An O atom (bonded to 2 In and 1 Ga; to 3 In and 1 Ga without the defect; 3.18 Å from the defect) at interstitial H (charge -1; as a hydroxyl; nearest metals In at 2.6 Å, In at 2.7 Å, In at 2.7 Å, In at 2.8 Å and In at 2.9 Å) in amorphous In-Ga-Zn oxide (In:Ga:Zn = 2:3:1) was studied in LAK on r2SCAN geometries (remark: such values missed their lab check; a learned potential made the glass; it may ionize in a larger cell; metals trap two of the electrons, and in HSE06 such forms are almost never as stable as charge +1; includes a lasting rearrangement of the glass; the sign means little, as η is near 1), where its ¹⁷O QCC (C_Q) equals 4.47 MHz.
An O atom (bonded to 3 Ga; 2.47 Å from the defect) at interstitial H (charge -1; as H on metal; nearest metals Ga at 1.6 Å, Zn at 1.8 Å, Ga at 2.9 Å, Ga at 3.2 Å and Zn at 3.2 Å) in amorphous GaZnO_x (Ga/Zn = 2/1) was studied in LAK on r2SCAN geometries (remark: such values missed their lab check; a learned potential made the glass; usually not the lowest form at this charge), where its ¹⁷O QCC (C_Q) equals -4.33 MHz.
Within LAK on r2SCAN geometries, an O atom (bonded to 2 Ga and 1 Zn at 1.80 to 1.95 Å) in amorphous GaZnO_x (Ga/Zn = 1/1) (quenched structure 3, no defects) (remark: such values missed their lab check; a learned potential made the glass) is found to have a ¹⁷O QCC (C_Q) of 4.77 MHz.
Within LAK on r2SCAN geometries, an O atom (bonded to 2 Ga and 1 Zn; 2.92 Å from the defect) at interstitial H (charge +1; as a hydroxyl; nearest metals Ga at 2.4 Å, Ga at 2.4 Å, Ga at 2.5 Å, Ga at 2.9 Å and Zn at 3.1 Å) in amorphous GaZnO_x (Ga/Zn = 5/1) (remark: such values missed their lab check; a learned potential made the glass) is found to have a ¹⁷O QCC (C_Q) of 5.10 MHz.
Within LAK on r2SCAN geometries, an O atom (bonded to 2 Ga and 1 Zn; 2.78 Å from the defect) at an O vacancy (charge +2; the missing O was bonded to 3 Ga; nearest metals Ga at 2.4 Å, Ga at 2.7 Å, Ga at 2.9 Å, Ga at 3.3 Å and Ga at 3.5 Å) in amorphous mixed oxide of indium, gallium and zinc in the atomic proportions 1:4:1 (remark: such values missed their lab check; a learned potential made the glass; the sign means little, as η is near 1) is found to have a ¹⁷O QCC (C_Q) of 3.85 MHz.
Within LAK on r2SCAN geometries, an O atom (bonded to 1 In, 1 Ga and 2 Zn at 1.86 to 2.26 Å) in amorphous mixed oxide of indium, gallium and zinc in the atomic proportions 2:1:3 (quenched structure 3, no defects) (remark: such values missed their lab check; a learned potential made the glass) is found to have a ¹⁷O QCC (C_Q) of -1.90 MHz.
An O atom (neighbours Zn at 2.03 Å (which has 4 O), In at 2.14 Å (5 O), In at 2.25 Å (6 O), In at 2.29 Å (6 O); 2.67 Å from the defect) at an O vacancy (charge 0; the missing O was bonded to 3 In and 1 Zn; nearest metals In at 1.7 Å, In at 2.2 Å, Zn at 2.3 Å, In at 2.7 Å and Zn at 3.4 Å) in amorphous InZnO_x (In/Zn = 2/1) was studied in LAK on r2SCAN geometries (remark: such values missed their lab check; a learned potential made the glass; it may ionize in a larger cell), where its ¹⁷O QCC (C_Q) equals 2.23 MHz and its quadrupole asymmetry parameter η equals 0.49.
Within LAK on r2SCAN geometries, an O atom (bonded to 3 In; 3.24 Å from the defect) at an O vacancy (charge +2; the missing O was bonded to 4 In; nearest metals In at 1.8 Å, In at 2.3 Å, In at 2.5 Å, In at 2.8 Å and Ga at 3.5 Å) in amorphous InGaO_x (In/Ga = 2/1) (remark: such values missed their lab check; a learned potential made the glass; includes a lasting rearrangement of the glass) is found to have a ¹⁷O QCC (C_Q) of 5.03 MHz.
Within LAK on r2SCAN geometries, an O atom (bonded to 1 In and 2 Ga; 2.86 Å from the defect) at an O vacancy (charge 0; the missing O was bonded to 3 Ga; nearest metals Ga at 1.9 Å, Ga at 2.2 Å, Ga at 2.4 Å, Ga at 2.6 Å and Ga at 3.9 Å) in amorphous InGaO_x (In/Ga = 1/5) (remark: such values missed their lab check; a learned potential made the glass; the sign means little, as η is near 1) is found to have a ¹⁷O QCC (C_Q) of 5.35 MHz.
Within DFT (r2SCAN), an O atom (bonded to 2 In and 2 Ga; 2.96 Å from the defect) at an O vacancy holding one H (charge +1; as H on metal; the missing O was bonded to 1 In, 1 Ga and 1 Zn; nearest metals Ga at 1.7 Å, In at 2.0 Å, Zn at 3.2 Å, Ga at 3.2 Å and In at 3.7 Å) in amorphous mixed oxide of indium, gallium and zinc in the atomic proportions 3:2:1 (remark: such values missed their lab check; a learned potential made the glass; includes a lasting rearrangement of the glass) is found to have a ¹⁷O QCC (C_Q) of -2.97 MHz and a quadrupole asymmetry parameter η of 0.63.